Computed values

At the PBEsol+D3(BJ) level, Cs3Na3P2 in P3m1 (remark: doubtful: it includes the strain energy of another functional's geometry) shows a formation energy from the elements of -0.34 eV per atom.

According to MS1, VSnGe in P3112 (remark: doubtful: it includes the strain energy of another functional's geometry) has a formation energy from the elements of -0.05 eV per atom.

According to SevenNet-0+D3(BJ) (machine-learned potential), LiHg2TlS4 in I-42m has a formation energy from the elements of -0.45 eV per atom.

At the DFT-PBEsol level, VRe2 in Fd-3m shows a formation energy from the elements of 0.23 eV per atom.

At the MACE-MPA-0 (machine-learned potential) level, alpha-lead(IV) oxide shows a formation energy from the elements of -0.99 eV per atom. In experiments on PbO2 (Pbcn), the formation enthalpy is -265.77 kJ/mol (α, orthorhombic, 298 K).

At the DFT-PBEsol level, MnRh2Ga in Fm-3m shows a formation energy from the elements of -0.50 eV per atom.

At the r2SCAN+rVV10 level, TaWMo2Se8 in P-6m2 shows a formation energy from the elements of -0.75 eV per atom.

At the PET-OMat-S (machine-learned potential) level, UCo4Pb in F-43m shows a formation energy from the elements of 0.04 eV per atom.